- Sc5In3N8 in Pmm2: DFT (PBE) (remark: doubtful) hole effective mass (harmonic mean over directions) 0.659 m_e